When antimony substituting for silicon (Sb(Si)) (site 2 of 4) in monoclinic Ni3TiSi8 (C2/m, monoclinic) (substituted fraction x = 1/24) is calculated with DFT-LDA (remark: doubtful: it includes the strain energy of another functional's geometry), the substitution energy is 2.07 eV.

We ran r2SCAN+rVV10 on trigonal VNbI6 (P-31m, trigonal) and found that its largest spin moment on one atom is 2.565 μB.

When Zr substituting for Sc (11-fold site) in Sc6RuP2 (P31m) (1 in 18) is calculated with DFT (r2SCAN), the lattice constant a is 7.205 Å, the lattice constant c is 3.860 Å, the mean distance from the doped site to its 11 nearest neighbours is 3.057 Å and the change in volume per atom is -0.096 %.

When tetragonal InMgZnNb3 (I4/mmm, tetragonal) is calculated with PET-OMat-S (machine-learned potential), the volume is 18.2 Å³/atom.